hexagonal Mg6AuBi2 (P-62m), neutral Au_Bi defect, 27-site supercell, all Δμ = 0 relative to the elemental phases
functional: mBEEF
remark: doubtful: it includes the strain energy of another functional's geometry
E_f: -0.6 eV

MgZn2Hg2Se2Te3 (P1)
functional: r2SCAN
ΔH_f: -0.6 eV/atom

tetragonal Cs2RhF4Cl2 (100) (I4/mmm), d_slab = 13.8 Å
functional: PBEsol
maximum site-projected spin moment: 0.628 Bohr magnetons

AuSn3Sb (P21/c), (001) surface, 5.9 Å film
functional: BEEF-vdW
theoretical electronic band gap: 0.0 eV